Q: What does PBEsol ΔSCF on r²SCAN+rVV10 geometries give for a surface Hf atom (bonded to 6 O, and to N of the adsorbate; 1.8 Å below the adsorbate-free surface's top heavy atom; one of 2 alike) beside the adsorbed product of the step O-H* + Zr(NMe2)4 → O-Zr(NMe2)3* + HNMe2 on hydroxylated m-HfO₂(1̄11) slab with 2.3 singly coordinated and 2.3 bridge-bonded OH groups per nm² of surface (areal coverage of 0.76 per square nanometer) (remark: its lab check passed, but had no case like this; the product may have lower forms; less sure for a transition metal in a compound)?
A: The core-level Hf 4f7/2 binding-energy shift (relative to the substrate's own line) is -0.06 eV.

Task: estimate the LC-ωPBE-D3(BJ)/SMD//B3LYP-D4 result for Ga–As bond oxidation in Ga(OH)₂(H₂O)-AsH₂ (GaAs cluster model) by aqueous H₂O₂ (no further explicit waters, etchant at 1 mol/L, an alternative to the lowest path found, multistep oxidation) (remark: this method missed its lab check; the metal has fewer neighbors than in many solids, so may react far more easily than its film; the metal may hold too few waters; ωB97M-V's barriers on metals are below measured ones).
Answer: Gibbs energy barrier at 25 °C (largest rise from the reactants or any minimum reached first) 145.3 kJ/mol

Q: What does rev-vdW-DF2 give for the surface reaction Rh(CO)₂_ads → Rh(CO)_ads + CO_ads over Rh(211)?
A: The Rh-C distance in the transition state (breaking bond) is 2.98 Å, the magnitude of the transition state's imaginary frequency (rigid slab) is 61 cm-1, the net Bader charge on the adsorbate in the transition state is -0.43 e and the zero-point correction to the forward barrier is 0.00 eV.

Q: What does PBE0-D3(BJ)//ωB97X-D3(BJ) give for the electron-induced cleavage of a free AlH₂(NCO) molecule into neutral AlH₂, the NCO⁺ fragment ion and 2 outgoing electrons (remark: not checked against measurements)?
A: The thermochemical threshold energy at 0 K is 16.91 eV.

Task: estimate the rev-vdW-DF2 result for the reaction N2* → 2 N* on Sc/Si-terminated ScSi(010) (axes c < a < b) (remark: this method missed its lab check; an earlier saddle may be higher; no saddle was found on the path).
Answer: energy of the proposed path's top above the adsorbed reactant 0.16 eV and energy of the proposed path's top relative to the gas-phase reactant -0.60 eV

Task: estimate the r²SCAN + transition-state theory result for H_i in a-InGaZnO₄ (quench rate 3 K/ps) (N = 168 atoms, sample 6) (remark: a learned potential made the glass; not checked against measurements).
Answer: ratio of the proton's diffusivity to the deuteron's (at 100 °C) 2.6, ratio of the proton's diffusivity to the deuteron's (at 200 °C) 2.0, ratio of the proton's diffusivity to the deuteron's (at 300 °C) 1.7 and ratio of the proton's diffusivity to the deuteron's (at 400 °C) 1.6

Q: What does r²SCAN+rVV10 give for MoCl5 adsorbed on a full inhibitor layer of dichlorodimethylsilane (bound by SiMe2Cl2 + H* → SiC2H6Cl* + HCl; 3.6 per nm²), less one molecule per cell, on amorphous Al₂O₃ film surface with an areal OH density of 7.2/nm² (supercell area of 1.11 nm²) (remark: one patch of a glass that a learned potential made; the slab has a lower form)?
A: The shortest distance from the molecule's Cl to the surface's H is 2.34 Å, the height of the precursor's Mo above the undisturbed layer's top heavy atom is 0.3 Å and the net Bader charge of the adsorbed molecule is -0.01 e.

Q: What does r²SCAN+rVV10 give for the reaction 1/2 S2(g) → S(surface) on initially bare Al(110), after adsorbing 13.3 S per nm² (0.90 nm² cell) (remark: this method missed its lab check; a rebuilt layer, which a real surface needn't reach)?
A: The mean reaction energy (from zero up to this coverage) is -2.69 eV and the mean reaction energy (from 8.9 per nm² up to this coverage) is -2.69 eV.

Q: What does r²SCAN with semicore states give for an O atom (bonded to 1 Ga and 3 Zn at 1.85 to 2.08 Å) in gallium zinc oxide (amorphous, 5 Ga per 1 Zn) (pristine, quenched model 1) (remark: such values missed their lab check; a learned potential made the glass)?
A: The quadrupole coupling C_Q of ¹⁷O is 2.81 MHz.

Task: estimate the transition-state theory on r²SCAN+rVV10 result for one Ar atom in low-k organosilicate glass (SiCOH) with a 2:3 CH3:Si ratio (Si₂₇C₁₈O₄₅H₅₄ supercell) (closest guest–host pair Ar···H at 2.74 Å, in one cell's bottleneck centred 1.8 Å from the nearest atom of the glass without the guest) (remark: not checked against measurements; the glass is a bond-switching model; uncertain by an order of magnitude or more; a real film may be far more permeable).
Answer: log10 of the permeability in mol/(m s Pa) (that cell's, dilute gas, 25 °C) -15.0, log10 of the permeability in mol/(m s Pa) (that cell's, dilute gas, 200 °C) -14.3 and log10 of the permeability in mol/(m s Pa) (that cell's, dilute gas, 400 °C) -14.0

Q: What does r²SCAN-D4//ωB97X-D3(BJ) give for the gas-phase reaction SiCl3(CH2CH2CH3) + Si(OOH)(OSiH3)3 → Si(OSiH3)3(OOSiCl2(CH2CH2CH3)) + HCl (second reactant: a molecular model of a hydroperoxide; surface modeled: silica) (remark: not checked against measurements)?
A: The reaction enthalpy at 298 K is -15.0 kJ/mol.

Task: estimate the DFT-LDA result for monoclinic (P21/c) ZrO2 with Ge on 6.25% of the cation sites (clamped to the polar phase's (001) plane at +1% biaxial strain, in its own lowest orientation, one quasi-random Zr30Ge2O64 cell) (remark: not checked against measurements).
Answer: energy relative to the polar Pca21 film -35.8 meV per formula unit

Task: estimate the RPBE result for Mo [Im-3m] (in shear on (112) along [-1-11], other stresses relaxed).
Answer: true shear stress (at 1.4% shear strain) 1.75 GPa, true shear stress (at 3.5% shear strain) 4.38 GPa, true shear stress (at 7% shear strain) 8.37 GPa, true shear stress (at 10.5% shear strain) 11.8 GPa, true shear stress (at 14% shear strain) 14.0 GPa and true shear stress (at 17.5% shear strain) 14.8 GPa

Task: estimate the CCSD(T)//ωB97X-D3(BJ) result for the fragmentation of gaseous ScH₂(NH₂) into ScH₂ and NH₂⁻ upon electron capture (remark: not checked against measurements).
Answer: thermochemical threshold energy at 0 K 3.85 eV

Task: estimate the PBEsol ΔSCF on r²SCAN+rVV10 geometries result for an O atom (in C5H9O2; bonded to C, and to Ti of the surface; one of 2 alike) of reacted tBuCOOH (split into C5H9O2 (on Ti) and H (on Ti)) on pristine TiN(100) (areal coverage of 0.86 per square nanometer) (remark: its lab check passed, but had no case like this; other products may be lower).
Answer: core-level O 1s binding energy (from the Fermi level, calibrated to one measured line) 531.96 eV

Task: estimate the ωB97M-V//ωB97X-D3(BJ) result for the gas-phase ion-pair formation e⁻ + nOctSH → CH2CH2CH2CH2CH2CH2SH⁻ (rearranged) + C2H5⁺ + e⁻ (parent molecule: 1-octanethiol) (remark: not checked against measurements).
Answer: thermochemical threshold energy at 0 K 9.17 eV